At the r2SCAN level, Pd12PtIn3 [P4/mmm] shows a mean ε2 over 800–2500 nm (interband only, no Drude term) of 56.
According to r2SCAN, DyOsB2 [Pnma, No. 62] has a mean ε2 over 800–2500 nm (interband only, no Drude term) of 24.
At the r2SCAN level, MnPt3 [I4/mmm, No. 139] shows a mean ε2 over 800–2500 nm (interband only, no Drude term) of 53.
According to r2SCAN, LaYRu4P4 [P4/mmm] has a mean ε2 over 800–2500 nm (interband only, no Drude term) of 19.
According to r2SCAN, Y6GeAs3S2 [C2/m, No. 12] has a mean ε2 over 800–2500 nm (interband only, no Drude term) of 6.0.
According to r2SCAN, ZrNi3P2 [C2/m] has a mean ε2 over 800–2500 nm (interband only, no Drude term) of 33.
According to r2SCAN, GdNiBC [P4/nmm] has a mean ε2 over 800–2500 nm (interband only, no Drude term) of 20.
At the r2SCAN level, TiPd3In [C2/c, No. 15] shows a mean ε2 over 800–2500 nm (interband only, no Drude term) of 41.
At the r2SCAN level, Ag3Sc2GeSe6 [C2/m, No. 12] shows a mean ε2 over 800–2500 nm (interband only, no Drude term) of 6.7.
At the r2SCAN level, TaNb3Ga2 [Cmmm] shows a mean ε2 over 800–2500 nm (interband only, no Drude term) of 46.
At the r2SCAN level, LaNiRhSbP [P4/nmm, No. 129] shows a mean ε2 over 800–2500 nm (interband only, no Drude term) of 26.
According to r2SCAN, WFeNi2 [I4/mmm] has a mean ε2 over 800–2500 nm (interband only, no Drude term) of 37.
According to r2SCAN, CaRuRhGe2 [I-4m2, No. 119] has a mean ε2 over 800–2500 nm (interband only, no Drude term) of 17.
According to r2SCAN, Au2Ga [P2_1/m, No. 11] has a mean ε2 over 800–2500 nm (interband only, no Drude term) of 36.
At the r2SCAN level, Ta3NbOs2 [Cmmm] shows a mean ε2 over 800–2500 nm (interband only, no Drude term) of 40.
According to r2SCAN, orthorhombic PdSi has a mean ε2 over 800–2500 nm (interband only, no Drude term) of 18.
At the r2SCAN level, ScCo4Ga3 [P4/mmm, No. 123] shows a mean ε2 over 800–2500 nm (interband only, no Drude term) of 21.
At the r2SCAN level, TiNbPd4 [Pmmm, No. 47] shows a mean ε2 over 800–2500 nm (interband only, no Drude term) of 30.
According to r2SCAN, FeNi3Pt4 [I4/mmm] has a mean ε2 over 800–2500 nm (interband only, no Drude term) of 48.
According to r2SCAN, Ta2Ir2In [P4/mbm] has a mean ε2 over 800–2500 nm (interband only, no Drude term) of 33.
According to r2SCAN, Ca3Ag2Ge4 [C2/m, No. 12] has a mean ε2 over 800–2500 nm (interband only, no Drude term) of 19.
At the r2SCAN level, Np [Pnma] shows a mean ε2 over 800–2500 nm (interband only, no Drude term) of 78.
According to r2SCAN, LaTc4Ge2 [Cmmm, No. 65] has a mean ε2 over 800–2500 nm (interband only, no Drude term) of 25.
At the r2SCAN level, Hf3Zr3PtBi2 [P-62m, No. 189] shows a mean ε2 over 800–2500 nm (interband only, no Drude term) of 30.
At the r2SCAN level, V2CuSn [P4/mmm, No. 123] shows a mean ε2 over 800–2500 nm (interband only, no Drude term) of 18.
At the r2SCAN level, EuCo2Ga3 [Cmcm, No. 63] shows a mean ε2 over 800–2500 nm (interband only, no Drude term) of 31.
According to r2SCAN, Mn2FeGe3 [Cmmm, No. 65] has a mean ε2 over 800–2500 nm (interband only, no Drude term) of 20.
At the r2SCAN level, TiVAl6 [P4/mmm, No. 123] shows a mean ε2 over 800–2500 nm (interband only, no Drude term) of 23.
At the r2SCAN level, Ta4Fe3 [P6/mmm, No. 191] shows a mean ε2 over 800–2500 nm (interband only, no Drude term) of 52.
According to r2SCAN, LaIr2B2N [I4/mmm] has a mean ε2 over 800–2500 nm (interband only, no Drude term) of 13.
According to r²SCAN+rVV10, Ba3Pd2As3 [Cmcm, No. 63] has a mean ε2 over 800–2500 nm (interband only, no Drude term) of 6.9.
According to r2SCAN, ZrTi2AgN [P4/mmm, No. 123] has a mean ε2 over 800–2500 nm (interband only, no Drude term) of 29.